Computed values

| crystal | space group | system | theory | E_f [eV atom⁻¹] | lab value |
|---|---|---|---|---|---|
| chromium thiochloride (CrSCl) | Pmma, #51 | - | r²SCAN+rVV10 | -1.2 | - |
| CuSi(OH)6 | P1 | - | r²SCAN+rVV10 | -1.4 | - |
| MoSnF5 | C2/c, #15 | - | r²SCAN+U | -2.6 | - |
| BaNaP | P-62m, #189 | - | LAK | -0.9 | - |
| Ta2YB2 | Cmmm, #65 | - | DFT-r2SCAN | -0.4 | - |
| RuZr5Sb3 | P6_3/mcm, #193 | - | r²SCAN+rVV10 | -0.7 | - |
| ScSrLiTe3 | Cmcm, #63 | - | r²SCAN+rVV10 | -1.6 | - |
| BeSiO3 | Cmce, #64 | - | DFT-r2SCAN | -3.0 | - |
| chalcopyrite-type zinc silicon diphosphide | - | - | DFT-r2SCAN | -0.4 | formation enthalpy = -123.9 kJ/mol |
| Mn2SbO6 | P4_2/mnm, #136 | - | r²SCAN+rVV10 | -1.9 | - |
| manganese(IV) fluoride (MnF4) | I4/mmm, #139 | - | DFT-r2SCAN | -2.5 | MnF4 (phase not stated): formation enthalpy = -1108 kJ/mol (298 K) |
| Al2PtCl2 | P-3m1, #164 | - | r²SCAN+rVV10 | -1.1 | - |
| SrN | Cmce | - | DFT-r2SCAN | -0.5 | - |
| NaSr4Sb3O12 | P21/c | - | DFT-r2SCAN | -2.4 | - |
| VLiB4 | P6/mmm, #191 | - | DFT-r2SCAN | -0.4 | - |
| SnHf5C3S | R3m, #160 | - | DFT-r2SCAN | -1.2 | - |
| PdCs2Br4Cl2 | I4/mmm, #139 | - | r²SCAN+rVV10 | -1.3 | - |
| BaVO3 | P63/mmc | - | r²SCAN+U | -2.8 | - |
| β-plumbous oxide | Pbcm, #57 | - | rev-vdW-DF2 | -1.2 | formation enthalpy = -52.07 kcal/mol, or -1.129 eV/atom (yellow, I) |
| Ta2Li4S7 | C2/m, #12 | - | DFT-r2SCAN | -1.2 | - |
| CsRbTe | F-43m | - | r²SCAN+rVV10 | -1.2 | - |
| Bi2B3O10P | C2, #5 | - | DFT-r2SCAN | -2.2 | - |
| Sr3ZnPtO6 | R-3c | - | DFT-r2SCAN | -2.2 | - |
| ordered Zr0.5Ti0.5O2 | I4_1/amd, #141 | non-spin-polarized | DFT-r2SCAN | -3.5 | ZrTiO4 (Pbcn): formation enthalpy = -2024.1 kJ/mol (298 K) |